Nb atom occupying an Mo site in amorphous MoN, site average by r2SCAN (remark: a learned potential made the glass) -> net Bader charge of Nb 1.74 e, volume of the Bader basin of Nb 11.6 Å3, magnetic moment per Nb atom 0 Bohr magnetons, nearest-neighbour distance from Nb 2.04 Å